Computed values

crystal	space group	functional	result
rhombohedral ZnNiF6	R-3, rhombohedral	HSE06 hybrid DFT	calculated minimum direct band gap 3.69 eV; calculated band gap in the presence of spin-orbit coupling 3.69 eV
monoclinic Mg2Cd2TeSe3	C2, monoclinic	r2SCAN meta-GGA	bandgap (r2SCAN, SOC not included) 2.02 eV
trigonal Zr8Ge2C3N3	P-3m1, trigonal	r2SCAN meta-GGA	worst-axis resistivity scaling figure of merit ρ_0 × λ 31.0 ×10⁻¹⁶ Ω m²
orthorhombic TaNbMo	Fmm2, orthorhombic	r2SCAN meta-GGA	atomic volume 17 Å3/atom
monoclinic Li5BrO6	C2/m, monoclinic	r2SCAN meta-GGA	E_above_hull 0.0 meV per atom; atomization energy per atom 3.51 eV per atom; theoretical density 3.46 g cm⁻³
tetragonal MnFeCo2	P4/mmm, tetragonal	r2SCAN meta-GGA	colour parameter L* 78; CIE 1976 a* coordinate 1; color parameter b* -2; CIE 1976 a,b chroma 2
triclinic La3Mo2O10	P1, triclinic	r2SCAN+U shifted to the HSE06 gap	n(589 nm) at 30° from c 2.18; real part of the refractive index at 589 nm with the electric field 47° off the a axis 2.23; n(589 nm) at 42° from the b axis 2.32
tetragonal NiGaRhO4	P4122, tetragonal	r2SCAN+U	average Bader charge of Ni 1.34 e; average Bader charge of Ga 1.91 e; average Bader charge of Rh 1.38 e; average Bader charge of O -1.16 e
hexagonal BaNi2In	P63/mmc, hexagonal	r2SCAN meta-GGA	colour parameter L* 76; CIE 1976 a* coordinate 0.00; color parameter b* -4; CIE 1976 a,b chroma 4
monoclinic Ca2Ag2Al3	C2/m, monoclinic	r2SCAN meta-GGA	unscreened Drude ħω_p 4.61 eV; smallest principal value of unscreened ħω_p 4.36 eV; lowest plasmon energy 12.18 eV; −Re(ε)/Im(ε) at a wavelength of 633 nm 0.44; solar-weighted absorptance of an optically thick sample 35 %; VLT (10 nm film) 27 %
Ta3Fe7NiPt	P3m1	r2SCAN meta-GGA	magnetic moment per atom 0.0 μ_B/atom
C8H14	P21/c	r2SCAN+rVV10	VB1–VB2 splitting 0.00 eV
monoclinic Cs3Tm2BiTe6	C2/m, monoclinic	r2SCAN+rVV10	effective mass of electrons at an angle of 9° to the normal of the ab plane 0.51 m₀; m_e*[010] 0.64 m₀; electron effective mass in a direction tilted 9 degrees from the a axis 0.74 m₀
monoclinic K3CeF7	Cm, monoclinic	r2SCAN meta-GGA	atomic volume 19 Å3/atom
hexagonal YAu4Sn	P6/mmm, hexagonal	r2SCAN meta-GGA	number of electrons in occupied 5p states per Sn atom 2.8; normalized first moment of the occupied Sn 5p projected density of states about E_F -3.37 eV
tetragonal Ti3Au2In	P4/mmm, tetragonal	r2SCAN meta-GGA	density of states at the Fermi level with spin-orbit coupling 0.69 per eV per atom